Computed values

Compound	Space group	Case	Theory	Remark	Hole mass (harmonic mean over directions) [m_e]
Cd2SnGeO6	R3	on the lattice of Zn2SnGeO6	DFT-PBE	doubtful	1.892